Simulation summary

Q: What does r2SCAN+rVV10 give for AgTe₂Y [P4̄2₁m, no. 113]?
A: The density of states effective mass for electrons is 0.73 m_e, the effective density of states for electrons at room temperature is 1.6e+19 cm^-3, the ΔE to next CB is 0.05 eV, the effective mass of holes is 0.44 m_e, the valence-band density-of-states effective mass is 0.43 m_e and the NV (300 K) is 7.2e+18 cm^-3.

Task: estimate the r2SCAN+U result for MoO₆Sr₂V [Cmmm, no. 65].
Answer: density of states effective mass for electrons 5.1 m_e, effective density of states for electrons at room temperature 2.9e+20 cm^-3, energy difference from the first conduction band to the next with the same spin 0.03 eV, absolute energy difference between the majority- and minority-spin conduction band edges 0.02 eV, effective mass of holes 1.5 m_e and valence-band density-of-states effective mass 1.9 m_e

Q: What does r2SCAN+rVV10 give for C₉H₁₃N₃O₄ [P1̄, no. 2]?
A: The density of states effective mass for electrons is 8.3 m_e, the effective density of states for electrons at room temperature is 5.9e+20 cm^-3, the ΔE to next CB is 0.00 eV, the effective mass of holes is 7.3 m_e, the valence-band density-of-states effective mass is 5.2 m_e and the NV (300 K) is 2.9e+20 cm^-3.

Q: What does r2SCAN give for inverse spinel Mg₂O₄Ti [Imma, no. 74]?
A: The density of states effective mass for electrons is 2.6 m_e, the effective density of states for electrons at room temperature is 1e+20 cm^-3, the ΔE to next CB is 0.61 eV, the effective mass of holes is 4.0 m_e, the valence-band density-of-states effective mass is 10 m_e and the NV (300 K) is 8.4e+20 cm^-3.